Calculated properties

reaction Mo(acac)3(g) + 4 chd(g) → Mo(s) + 7/2 cyclo[CH2CH2CH2CH2CHCH](g) + 3 CH3CCC(CH3)O(g) + 3 CO(g), acac: acetylacetonate, chd: 1,3-cyclohexadiene
functional: ωB97M(2) with measured sublimation enthalpies
remark: the same calculation in ωB97M-V missed its lab check
reaction enthalpy ΔH at T = 298 K: 5.17 eV

reaction Ru(CH2CHCHCH2)(PhEt)(g) + 4 CH3OH(g) → Ru(s) + 3 CH3CH2CHCH2(g) + 4 HCHO(g), PhEt: ethylbenzene
functional: ωB97M-V with measured sublimation enthalpies
remark: this method missed its lab check
reaction enthalpy ΔH at T = 298 K: 1.28 eV